First-principles data

compound  case  functional  remark  breaking Ta-I bond distance at the TS [Å]  absolute value of the transition-state imaginary frequency, frozen slab [1/cm]  Bader charge on the adsorbate in the transition state (net) [e]  ZPVE correction to the forward barrier height [eV]
surface reaction TaI5* → TaI4* + I* on silicon-terminated TaSi2(10-12) precovered with 3.9 N(CH3)2/nm²  1.53 nm² cell  rev-vdW-DF2  the surface itself rearranges  3.15  43  -0.51  -0.01